First-principles data

r2SCAN meta-GGA run on Ag6Al5 (P1) finished: electrons per atom (filled shells, Ag 4d) = 9.8, band centre from the Fermi level (filled shells, Ag 4d) = -5.77 eV, electrons per atom (filled shells, Al 3p) = 2.5, band centre from the Fermi level (filled shells, Al 3p) = -4.11 eV
r2SCAN meta-GGA run on LiIrGe (P4/nmm) finished: electrons per atom (filled shells, Ir 5d) = 8.2, band centre from the Fermi level (filled shells, Ir 5d) = -2.75 eV, electrons per atom (filled shells, Ge 4s) = 1.5, band centre from the Fermi level (filled shells, Ge 4s) = -8.50 eV, electrons per atom (filled shells, Ge 4p) = 2.9, band centre from the Fermi level (filled shells, Ge 4p) = -3.17 eV